1. Mg2Cd2SeTe3 in Amm2, +1% uniaxial strain along [001]: PBE E(ε) − E(0) 0.230 meV/atom, uniaxial tensile stress (negative in compression) 0.230 GPa
2. Co2 Ta1 Ti1 in P4/mmm, under +2.4% shear between [001] and [110]: EAM (force field) E(ε) − E(0) 2.066 meV/atom, σ_shear 1.979 GPa
3. ordered Mg₀.₅Zn₀.₅O in R3m, -4.5% biaxial strain in (0001), no Poisson relaxation: PET-MAD-S 1.6+D3(BJ) (machine-learned potential) E(ε) − E(0) 52.07 meV/atom, average in-plane stress (tensile positive) -17.29 GPa
4. Ba3 Hf1 O9 Ti2 in Pmm2, biaxially strained by +1.2% in the (100) plane: PBE E(ε) − E(0) 2.752 meV/atom, average in-plane stress (tensile positive) 2.832 GPa
5. S2 Zr1, free-standing 2D crystal, in-plane strain: +0.75%, biaxial: SevenNet-l3i5 (machine-learned potential) E(ε) − E(0) 1.191 meV/atom, average in-plane stress σ_2D (+ tensile, − compressive) 0.633 N/m
6. Ga1 In2 Sb3 in Imm2, under uniaxial strain of +3.6% in the [100] direction: vdW-DF-cx (remark: doubtful) E(ε) − E(0) 6.974 meV/atom
7. ordered WSe₁.₅Te₀.₅ in P3̄m1, under +3.6% shear between [11̄00] and [112̄0]: rVV10 E(ε) − E(0) 5.835 meV/atom, σ_shear 2.291 GPa
8. Sn2SiGeO8 in Immm, -1.5% biaxial strain in the (001) plane: rigid-ion Morse (force field) E(ε) − E(0) 10.21 meV/atom, average in-plane stress (tensile positive) -10.86 GPa